First-principles data

When the (100) face of thorium nickel antimonide ThNi2Sb2 (space group P4/nmm) is calculated with r²SCAN, the non-dissociative CH4 adsorption energy with the r2SCAN functional is -0.25 eV.
When the (10-12) surface of LaNiP (space group P63/mmc) is calculated with r²SCAN, the non-dissociative CH4 adsorption energy with the r2SCAN functional is -0.17 eV and the r2SCAN dissociative adsorption energy of CH4 (adjacent fragments) is -0.09 eV.
We ran r²SCAN on the (131) face of lanthanum nickel germanide LaNiGe2 (space group Cmcm) and found that its non-dissociative CH4 adsorption energy with the r2SCAN functional is -0.23 eV and its r2SCAN dissociative adsorption energy of CH4 (adjacent fragments) is 0.44 eV.
When the (10-12) face of intermetallic LaCuPb (space group P6_3mc) is calculated with r²SCAN, the non-dissociative CH4 adsorption energy with the r2SCAN functional is -0.21 eV.